Simulation summary

1. Sc7CoBr12 in No. 148: r2SCAN + SOC (remark: The undoped crystal's own electrons and holes change the coefficient by 10 μV/K or more up to 10¹⁹ per cm³ at 300 K, up to 10²¹ at 600 K and up to 10²¹ at 900 K, and the second set's often at heavier doping and lower temperature too. Those values hang on the gap, and on giving electrons and holes the same relaxation time. r2SCAN usually makes a gap too narrow. HSE06 gives these bands a gap of 0.64 eV) undoped Seebeck coefficient with scattering by density of states (300 K) 215 μV/K, undoped Seebeck coefficient with scattering by density of states (600 K) 172 μV/K, undoped Seebeck coefficient with scattering by density of states (900 K) 155 μV/K